We ran r2SCAN with HSE06 band edges on V on As's site in Ga2Al2As2O9 (Pbam) and found that its emission width at 300 K (electron capture at charge +1) is 0.77 eV.

We ran r2SCAN+rVV10 with HSE06 band edges on a Se vacancy in In<sub>2</sub>TeSe<sub>4</sub> (I4/m) (optimal growth conditions for forming the defect) (remark: further charges may be stable) and found that its formation energy with Fermi level at valence band top (charge +2) is 0.65 eV, its formation energy with Fermi level at valence band top (charge +1) is 1.85 eV, its formation energy with Fermi level at valence band top (charge 0) is 1.69 eV, its formation energy with Fermi level at valence band top (charge -1) is 3.45 eV and its formation energy with Fermi level at valence band top (charge -2) is 5.11 eV.